Calculated properties

monoclinic hafnia (#14), carbon in an interstitial position (Cᵢ), net magnetization 0 μB (q = +4), 1 μB (q = +3), metastable geometry for q = +3
functional: DFT (r2SCAN)
remark: one charge is never the lowest (negative U); from an extrapolated curve; such values missed their lab check
Franck–Condon energy E_FC in final charge state +3, from the ground-state geometry of initial charge state +4: 0.83 eV
Huang–Rhys factor in charge state +3, starting from the geometry of charge state +4: 24